Simulation summary

Crystal  Symmetry  System  Method  Remark  Result  measured
SbFeO3  #99  -  r2SCAN  -  largest local spin magnetic moment μ_spin 3.942 μB  -
rutile MnF2  #136  -  mBJ  -  largest local spin magnetic moment μ_spin 5.800 μB  ordered moment 5 μB (rutile, for Mn)
MnPbO4  #65  constrained to the MnSnO4 lattice  HSE06  -  largest local spin magnetic moment μ_spin 2.978 μB  -
Ca3V2O8  #12  -  r2SCAN  -  largest local spin magnetic moment μ_spin 0.000 μB  -
VTaO4  #36  -  BLYP  -  largest local spin magnetic moment μ_spin 1.895 μB  -
Sr3ZrTiRuO9  P3m1  -2.4% uniaxial strain along [0001]  PBEsol  -  largest local spin magnetic moment μ_spin 1.023 μB; strain energy per atom 4.776 meV/atom; σ (uniaxial, tension positive) -5.116 GPa  -
NbTi3O8  #21  +0.5% equibiaxial strain in (001)  PBE  -  largest local spin magnetic moment μ_spin 0.116 μB; strain energy per atom 0.304 meV/atom; average in-plane normal stress (+ tensile, − compressive) 0.930 GPa  -
ScLaBiFeO6  R3  +2.4% biaxial strain in the (0001) plane  mBJ  -  largest local spin magnetic moment μ_spin 4.104 μB  -
CrFeN2  P-4m2  on the lattice of VFeN2  PBEsol  doubtful  largest local spin magnetic moment μ_spin 1.401 μB  -
AuVMoC2  #58  -  PBE  -  largest local spin magnetic moment μ_spin 0.090 μB  -
BaCo2B2O6  I4/mcm  -  r2SCAN  -  largest local spin magnetic moment μ_spin 2.680 μB  -
Eu2Sn3Ge4  #64  -  PBE+U  -  largest local spin magnetic moment μ_spin 6.740 μB  -